Calculated properties

## HgZnAs2P2 (P21/c, no. 14), (010) slab
r²SCAN results
specific surface energy: 0.47 J/m2